- Pt₂Ni₆GeSi₃ (Pm): r2SCAN meta-GGA (remark: doubtful: it includes the strain energy of another functional's geometry) formation enthalpy -0.5 eV per atom
- Mn₂NiS₂Se (P3m1), (112̄0)-plane biaxial strain: +2%: GGA-PBEsol net spin moment 1.2 μB per atom